When Ba2Bi2S5 (C2/m) is calculated with r2SCAN+rVV10, the mean phonon frequency (Ba) is 82 cm-1, the mean phonon frequency (Bi) is 77 cm-1 and the mean phonon frequency (S) is 180 cm-1.
When strontium orthoborate (No. 167) is calculated with r2SCAN, the mean phonon frequency (Sr) is 146 cm-1, the mean phonon frequency (B) is 879 cm-1 and the mean phonon frequency (O) is 454 cm-1.
When Ag2GeS3 (No. 44) is calculated with r2SCAN, the mean phonon frequency (Ag) is 65 cm-1, the mean phonon frequency (Ge) is 191 cm-1 and the mean phonon frequency (S) is 245 cm-1.
We ran r2SCAN on Ga3LaCaS7 (No. 4) and found that its mean phonon frequency (Ca) is 135 cm-1, its mean phonon frequency (La) is 97 cm-1, its mean phonon frequency (Ga) is 189 cm-1 and its mean phonon frequency (S) is 241 cm-1.
We ran r2SCAN on GaLa3O6 (No. 36) and found that its mean phonon frequency (La) is 139 cm-1, its mean phonon frequency (Ga) is 244 cm-1 and its mean phonon frequency (O) is 371 cm-1.
We ran r2SCAN+U on CoBiSeO6 (No. 163) and found that its mean phonon frequency (Bi) is 92 cm-1, its mean phonon frequency (Co) is 351 cm-1, its mean phonon frequency (Se) is 321 cm-1 and its mean phonon frequency (O) is 473 cm-1.
We ran r2SCAN on Zr3GeO8 (I-42m) and found that its mean phonon frequency (Zr) is 224 cm-1, its mean phonon frequency (Ge) is 293 cm-1 and its mean phonon frequency (O) is 468 cm-1.
We ran r2SCAN+rVV10 on ytterbium oxychloride (No. 166) and found that its mean phonon frequency (Yb) is 137 cm-1, its mean phonon frequency (O) is 436 cm-1 and its mean phonon frequency (Cl) is 192 cm-1.
When Mn2PS6 (No. 162) is calculated with r2SCAN+rVV10, the mean phonon frequency (Mn) is 247 cm-1, the mean phonon frequency (P) is 300 cm-1 and the mean phonon frequency (S) is 271 cm-1.
We ran r2SCAN+U on olivine FeMnSiO4 and found that its mean phonon frequency (Mn) is 189 cm-1, its mean phonon frequency (Fe) is 193 cm-1, its mean phonon frequency (Si) is 577 cm-1 and its mean phonon frequency (O) is 471 cm-1.
When GaBiCaB2O7 (No. 35) is calculated with r2SCAN, the mean phonon frequency (Ca) is 221 cm-1, the mean phonon frequency (Bi) is 99 cm-1, the mean phonon frequency (Ga) is 260 cm-1, the mean phonon frequency (B) is 785 cm-1 and the mean phonon frequency (O) is 493 cm-1.
We ran r2SCAN on palladium(II) selenide (No. 84) and found that its mean phonon frequency is 164 cm-1, its Debye temperature of the mean phonon frequency is 315 K, its widest phonon gap is 0 cm-1, its zero point energy is 30.5 meV/atom and its isochoric specific heat at 298 K is 0.253 J/(g K).
When Sn2Sc6O (No. 164) is calculated with r2SCAN, the mean phonon frequency (Sc) is 190 cm-1, the mean phonon frequency (Sn) is 113 cm-1 and the mean phonon frequency (O) is 337 cm-1.
We ran r2SCAN+rVV10 on HfGeTe (P4/nmm) and found that its mean phonon frequency (Hf) is 121 cm-1, its mean phonon frequency (Ge) is 164 cm-1 and its mean phonon frequency (Te) is 135 cm-1.
We ran r2SCAN+rVV10 on TlSbO2 (No. 15) and found that its mean phonon frequency (Tl) is 61 cm-1, its mean phonon frequency (Sb) is 162 cm-1 and its mean phonon frequency (O) is 386 cm-1.
We ran r2SCAN on CdMg2O3 (No. 9) and found that its mean phonon frequency (Mg) is 355 cm-1, its mean phonon frequency (Cd) is 125 cm-1 and its mean phonon frequency (O) is 433 cm-1.
We ran r2SCAN on melilite-type CuBa2Ge2O7 and found that its mean phonon frequency (Ba) is 96 cm-1, its mean phonon frequency (Cu) is 175 cm-1, its mean phonon frequency (Ge) is 292 cm-1 and its mean phonon frequency (O) is 420 cm-1.
We ran r2SCAN on Al4CaBaO8 (No. 44) and found that its mean phonon frequency (Ba) is 93 cm-1, its mean phonon frequency (Ca) is 202 cm-1, its mean phonon frequency (Al) is 490 cm-1 and its mean phonon frequency (O) is 471 cm-1.
We ran r2SCAN on CoFeMn6 (No. 123) and found that its mean phonon frequency (Mn) is 196 cm-1, its mean phonon frequency (Fe) is 205 cm-1 and its mean phonon frequency (Co) is 201 cm-1.
We ran r2SCAN+rVV10 on wurtzite zinc telluride and found that its mean phonon frequency (Zn) is 140 cm-1 and its mean phonon frequency (Te) is 117 cm-1.
We ran r2SCAN on YAgO3 (Pbcm) and found that its mean phonon frequency (Ag) is 207 cm-1, its mean phonon frequency (Y) is 163 cm-1 and its mean phonon frequency (O) is 417 cm-1.
When OsSr3LiO6 (No. 167) is calculated with r2SCAN, the mean phonon frequency (Li) is 264 cm-1, the mean phonon frequency (Sr) is 149 cm-1, the mean phonon frequency (Os) is 192 cm-1 and the mean phonon frequency (O) is 390 cm-1.
We ran r2SCAN on BaCaSe2O8 (No. 148) and found that its mean phonon frequency (Ba) is 81 cm-1, its mean phonon frequency (Ca) is 208 cm-1, its mean phonon frequency (Se) is 335 cm-1 and its mean phonon frequency (O) is 435 cm-1.
We ran r2SCAN+rVV10 on NbAgRb2S4 (No. 70) and found that its mean phonon frequency (Rb) is 66 cm-1, its mean phonon frequency (Ag) is 84 cm-1, its mean phonon frequency (Nb) is 224 cm-1 and its mean phonon frequency (S) is 227 cm-1.
We ran r2SCAN on TiTa3C4 (Pm-3m) and found that its mean phonon frequency (Ti) is 262 cm-1, its mean phonon frequency (Ta) is 145 cm-1 and its mean phonon frequency (C) is 603 cm-1.
We ran r2SCAN on Ba6Os2ON6 (R-3) and found that its mean phonon frequency (Ba) is 88 cm-1, its mean phonon frequency (Os) is 131 cm-1, its mean phonon frequency (O) is 251 cm-1 and its mean phonon frequency (N) is 370 cm-1.
We ran r2SCAN+rVV10 on TlSbTeSe (No. 160) and found that its mean phonon frequency is 79 cm-1, its Debye temperature of the mean phonon frequency is 151 K, its widest phonon gap is 0 cm-1, its zero point energy is 14.7 meV/atom and its isochoric specific heat at 298 K is 0.185 J/(g K).
When KH2C10O8S4 (No. 2) is calculated with r2SCAN, the mean phonon frequency (K) is 116 cm-1, the mean phonon frequency (H) is 1295 cm-1, the mean phonon frequency (C) is 863 cm-1, the mean phonon frequency (O) is 492 cm-1 and the mean phonon frequency (S) is 328 cm-1.
When half-Heusler BiRhTi is calculated with r2SCAN, the mean phonon frequency (Ti) is 208 cm-1, the mean phonon frequency (Rh) is 163 cm-1 and the mean phonon frequency (Bi) is 112 cm-1.
We ran r2SCAN on Re2LuBa4O12 (No. 166) and found that its mean phonon frequency is 292 cm-1, its Debye temperature of the mean phonon frequency is 560 K, its widest phonon gap is 62 cm-1, its zero point energy is 54.3 meV/atom and its isochoric specific heat at 298 K is 0.301 J/(g K).
We ran r2SCAN+U on MnBO3 (No. 15) and found that its mean phonon frequency (Mn) is 271 cm-1, its mean phonon frequency (B) is 881 cm-1 and its mean phonon frequency (O) is 519 cm-1.
We ran r2SCAN on corundum-type Ta2Mg4O9 and found that its mean phonon frequency (Mg) is 322 cm-1, its mean phonon frequency (Ta) is 184 cm-1 and its mean phonon frequency (O) is 468 cm-1.